Computed values

A sheet of W2MoS4Se2 (Cm) (2 layers) was studied in HSE06@PBE (remark: doubtful), where its electron affinity (EA) equals 3.5 eV.
Within LDA, the (010) surface of Cd3ZnS2Se2 (Cm) (6.2 Å film) is found to have an electron affinity (EA) of 4.0 eV.
a (0001)-oriented rhombohedral ordered Si₀.₅Ge₀.₅ surface (R3̄m, rhombohedral) (6.4 Å layer with hydrogen surface passivation) was studied in PBEsol, where its electron affinity (EA) equals 3.3 eV.
a (112̄0)-oriented rhombohedral InBP₂ surface (R3m, rhombohedral) (slab thickness = 7.4 Å) was studied in rev-vdW-DF2, where its electron affinity (EA) equals 4.6 eV.
Within HSE06, a free-standing 2D crystal of monoclinic BiSbTe₃ (P2/m, monoclinic) (1L) is found to have an electron affinity (EA) of 4.2 eV.
a (100)-oriented tetragonal In₃PAs₂ surface (I4̄m2, tetragonal) (slab thickness = 4.3 Å) was studied in HSE06, where its electron affinity (EA) equals 3.3 eV.
Within PW91, a (0001)-oriented beta-trisilicon tetranitride surface (slab thickness = 4.4 Å) is found to have an electron affinity (EA) of 4.6 eV. Experiment gives Si3N4 (amorphous) an electron affinity of 2.1 eV.
Within PBE+D3(BJ), a free-standing 2D crystal of rhombohedral cadmium dichloride (CdCl₂) (R3̄m, rhombohedral) (layer count 5) is found to have an electron affinity (EA) of 4.4 eV.
Within LDA, the (100) face of titanium(IV) oxide(B) (C2/m, monoclinic) (slab thickness = 11.6 Å) (remark: doubtful: the cell's symmetry or starting geometry may have kept it from a lower structure) is found to have an electron affinity (EA) of 4.8 eV. As measured, TiO2 (rutile, P42/mnm) has an electron affinity of 3.9 eV (approximate).
A (100) thin film of Mg₃H₂Cl₄ (thickness: approx. 7 Å, indexing: ordered cell, substitution: I for outermost Cl) was studied in SCAN, where its electron affinity (EA) equals 3.0 eV.
Within PBEsol, a (0001)-oriented alpha-quartz silicon(IV) oxide surface (slab thickness = 5.5 Å) is found to have an electron affinity (EA) of 4.8 eV. Measurements on SiO2 (amorphous) find an electron affinity of 0.9 eV (298 K).
Within HSE06, a (010)-oriented orthorhombic In₂AlAs₂Sb surface (Imm2, orthorhombic) (slab thickness = 4.3 Å) is found to have an electron affinity (EA) of 3.4 eV.
Within PBEsol, a neutral S vacancy in a sheet of WS2 (36-atom cell) is found to have an electron affinity (EA) of 4.4 eV.
Within rSCAN, the (111) surface of diamond cubic Si (Fd-3m) (9.4 Å film, hydrogen-capped) is found to have an electron affinity (EA) of 3.7 eV.
Within revPBE, a (112̄0)-oriented rhombohedral ordered CdS₀.₅Se₀.₅ surface (R3̄m, rhombohedral) (slab thickness = 7.9 Å) is found to have an electron affinity (EA) of 4.8 eV.
Within PBE, the (010) surface of Ga5As3Sb2 (Cm) (8.4 Å film) is found to have an electron affinity (EA) of 3.9 eV.
A (110) thin film of mercury(II) sulfide (HgS) (thickness ≈ 10 Å, Te substituted for the outermost S) was studied in HSE06@PBE, where its electron affinity (EA) equals 4.2 eV.
Within rev-vdW-DF2, a free-standing 2D crystal of monoclinic NiPO₃ (C2/m, monoclinic) (layer count 2) (remark: not the ground state) is found to have an electron affinity (EA) of 6.6 eV.
Within HSEsol, a neutral Bi-on-Sb antisite in a sheet of SnBiSbTe₄ (supercell of 28 atoms) (remark: doubtful) is found to have an electron affinity (EA) of 4.4 eV.
Within PBE, a free-standing 2D crystal of Bi₃SbTe₆ is found to have an electron affinity (EA) of 4.4 eV.
a (110)-oriented chalcopyrite CuTlSe₂ surface (slab thickness = 8.3 Å) was studied in HSE06, where its electron affinity (EA) equals 4.6 eV.
a (0001)-oriented beta-tritin tetranitride surface (slab thickness = 6.9 Å) was studied in PBEsol, where its electron affinity (EA) equals 5.1 eV.
Within LDA, a free-standing 2D crystal of 4H-stannic sulfide (P6₃mc, hexagonal) (1L) is found to have an electron affinity (EA) of 5.5 eV. Experiment gives SnS2 (P-3m1) an electron affinity of 4.16 eV (single crystal, 300 K, slight surface contamination, possible band bending, XPS and IPES).
Within PBE, a (010)-oriented orthorhombic Li₂AgCl₃ surface (Immm, orthorhombic) (slab thickness = 7.9 Å) is found to have an electron affinity (EA) of 2.5 eV.